We ran r2SCAN+SOC on the NiAs-type scandium monotelluride(11-20) surface (10.1 Å slab) and found that its density of states N(E) averaged over approximately E$_F$ ± 0.2 eV is 0.757 states/eV per atom.
When Hf$_3$Ru$_2$Ni (P4/mmm) is calculated with optPBE-vdW, the density of states N(E) averaged over approximately E$_F$ ± 0.2 eV is 0.698 states/eV per atom.
We ran v2-sregTM on the NaCl-type indium(III) arsenide(110) surface (8.0 Å slab) and found that its density of states N(E) averaged over approximately E$_F$ ± 0.2 eV is 0.360 states/eV per atom.
We ran DFT-HSE06 on the YRu$_4$Sn$_6$(001) surface (I-42m) (4.9 Å slab) (remark: doubtful) and found that its density of states N(E) averaged over approximately E$_F$ ± 0.2 eV is 0.763 states/eV per atom.
We ran HSE03 on the ScZrRuFe(110) surface (F-43m) (11.1 Å slab) and found that its density of states N(E) averaged over approximately E$_F$ ± 0.2 eV is 0.483 states/eV per atom, its electron spin polarization in an energy window around E$_F$ is -27.03 % and its maximum atom-resolved spin moment is 2.819 μ_B.
We ran PBEsol+SOC on the U$_2$RhC$_2$(001) surface (I4/mmm) (6.2 Å slab) and found that its density of states N(E) averaged over approximately E$_F$ ± 0.2 eV is 2.217 states/eV per atom, its maximum atom-resolved spin moment is 1.001 μ_B and its magnitude of the largest atomic orbital magnetic moment is 1.179 μ_B.
We ran r2SCAN+SOC on the (10-10) surface of La2Ir (P-3m1) (3.6 Å film) and found that its density of states N(E) averaged over approximately E$_F$ ± 0.2 eV is 1.574 states/eV per atom.
We ran HISS on the (110) surface of Ti2Rh (I4/mmm) (4.3 Å film) and found that its density of states N(E) averaged over approximately E$_F$ ± 0.2 eV is 0.871 states/eV per atom.
When the SrCaF$_2$(11-20) surface (R-3m) (12.3 Å slab) is calculated with DFT-r2SCAN, the density of states N(E) averaged over approximately E$_F$ ± 0.2 eV is 0.264 states/eV per atom.
We ran DFT (LDA) on a nanosheet of TaSiTe (P4/nmm) (3-layer-thick film) and found that its density of states N(E) averaged over approximately E$_F$ ± 0.2 eV is 0.432 states/eV per atom.
We ran DFT-PBEsol on the Y$_3$NiIn$_5$(10-10) surface (P-62m) (19.1 Å slab) and found that its density of states N(E) averaged over approximately E$_F$ ± 0.2 eV is 0.500 states/eV per atom.
We ran vdW-DF3-opt2 on Ca$_2$W$_2$N$_5$ (C2/m) and found that its density of states N(E) averaged over approximately E$_F$ ± 0.2 eV is 0.191 states/eV per atom.
When the BaYPt$_2$(110) surface (P4/mmm) (5.0 Å slab) is calculated with DFT-HSE06 (remark: doubtful), the density of states N(E) averaged over approximately E$_F$ ± 0.2 eV is 0.392 states/eV per atom.
When a nanosheet of AgSb$_2$Te$_4$ (R-3m) (2-layer-thick film) is calculated with DFT-r2SCAN, the density of states N(E) averaged over approximately E$_F$ ± 0.2 eV is 0.426 states/eV per atom.
We ran DFT-r2SCAN on a (11-20) slab of MnFe$_2$Co (thickness ~7 Å, Pd replacing the outermost Mn atoms) and found that its density of states N(E) averaged over approximately E$_F$ ± 0.2 eV is 0.872 states/eV per atom, its electron spin polarization in an energy window around E$_F$ is -58.17 % and its maximum atom-resolved spin moment is 3.134 μ_B.
We ran DFT-PBEsol on a (001) slab of ZrNb$_2$Mo$_2$ (~9 Å thick, indexed on the ordered crystal's axes, outermost Mo replaced by W) and found that its density of states N(E) averaged over approximately E$_F$ ± 0.2 eV is 1.141 states/eV per atom.
We ran v2-sregTM on the YScIrNi(110) surface (F-43m) (6.9 Å slab) (remark: doubtful) and found that its density of states N(E) averaged over approximately E$_F$ ± 0.2 eV is 0.772 states/eV per atom.
We ran rev-vdW-DF2 on a (100) slab of La$_2$Pd$_2$Ge (~11 Å thick, indexed on the ordered crystal's axes) and found that its density of states N(E) averaged over approximately E$_F$ ± 0.2 eV is 0.529 states/eV per atom.
We ran r2SCAN+SOC on the Pt$_3$AuSb$_8$(0001) surface (R-3) (11.3 Å slab) and found that its density of states N(E) averaged over approximately E$_F$ ± 0.2 eV is 0.414 states/eV per atom.
We ran DFT-HSE06 on the (110) surface of IrPtGe4 (I41/amd) (4.2 Å film) and found that its density of states N(E) averaged over approximately E$_F$ ± 0.2 eV is 0.369 states/eV per atom.
When V2Mo (I4/mmm) is calculated with DFT-r2SCAN, the density of states N(E) averaged over approximately E$_F$ ± 0.2 eV is 1.179 states/eV per atom and the average Fermi velocity is 4.011 10⁵ m/s.
When the (100) surface of Ca2Pt2In (C2/c) (4.8 Å film) is calculated with r2SCAN+SOC, the density of states N(E) averaged over approximately E$_F$ ± 0.2 eV is 0.534 states/eV per atom.
When a (001) slab of Nb$_2$W (thickness ~10 Å, Mo replacing the outermost Nb atoms) is calculated with DFT-PBEsol, the density of states N(E) averaged over approximately E$_F$ ± 0.2 eV is 1.558 states/eV per atom.
When Ru$_4$Rh (P-3m1) is calculated with WC, the density of states N(E) averaged over approximately E$_F$ ± 0.2 eV is 0.894 states/eV per atom.